{"formula": "MoW4N5", "sg": "Cm", "xc": "PET-MAD-S 1.6 (machine-learned potential)", "remark": "without LO-TO splitting", "highest phonon wavenumber at q = 0 (without LO–TO splitting) [1/cm]": 562}
{"formula": "Al5GaN6", "sg": "P31m", "xc": "SevenNet-l3i5 (machine-learned potential)", "remark": "without LO-TO splitting", "highest phonon wavenumber at q = 0 (without LO–TO splitting) [1/cm]": 717}
{"formula": "Zn3HgSe4", "sg": "P3m1", "xc": "PBE", "remark": "without LO-TO splitting", "highest phonon wavenumber at q = 0 (without LO–TO splitting) [1/cm]": 220}
{"formula": "NiPd4Pt3Si8", "sg": "Pm", "xc": "MACE-MPA-0 (machine-learned potential)", "remark": "without LO-TO splitting", "highest phonon wavenumber at q = 0 (without LO–TO splitting) [1/cm]": 379}
{"formula": "chalcopyrite ZnSnAs2", "sg": "I-42d", "case": "at 1.5 GPa", "xc": "PET-OMat-S (machine-learned potential)", "remark": "without LO-TO splitting", "highest phonon wavenumber at q = 0 (without LO–TO splitting) [1/cm]": 236}
{"formula": "Ge3Si", "sg": "P3m1", "xc": "PBE", "remark": "without LO-TO splitting", "highest phonon wavenumber at q = 0 (without LO–TO splitting) [1/cm]": 379}
{"formula": "Pb2Si2Ge3C", "sg": "Fmm2", "xc": "PET-OMat-S (machine-learned potential)", "remark": "without LO-TO splitting", "highest phonon wavenumber at q = 0 (without LO–TO splitting) [1/cm]": 767}
{"formula": "ZnMgO2", "sg": "Pmc21", "case": "uniaxially strained by +3% along [100]", "xc": "PBEsol", "remark": "without LO-TO splitting", "highest phonon wavenumber at q = 0 (without LO–TO splitting) [1/cm]": 544}
{"formula": "anatase-type ZrO2", "xc": "PBEsol", "remark": "without LO-TO splitting", "highest phonon wavenumber at q = 0 (without LO–TO splitting) [1/cm]": 618, "lab value": "ZrO2 (monoclinic, P21/c): highest zone-centre phonon 757 cm⁻¹ (highest Raman-active mode, Raman spectroscopy)"}
{"formula": "Ti2TaN3", "sg": "R32", "xc": "PET-OMat-S (machine-learned potential)", "remark": "without LO-TO splitting", "highest phonon wavenumber at q = 0 (without LO–TO splitting) [1/cm]": 592}
{"formula": "GaInS2", "sg": "P63mc", "case": "in the InGaSe2 lattice", "xc": "PET-OMAD-S+D3(BJ) (machine-learned potential)", "remark": "without LO-TO splitting", "highest phonon wavenumber at q = 0 (without LO–TO splitting) [1/cm]": 301}
{"formula": "Pb2HfTiO6", "sg": "Amm2", "xc": "PBE", "remark": "without LO-TO splitting", "highest phonon wavenumber at q = 0 (without LO–TO splitting) [1/cm]": 772}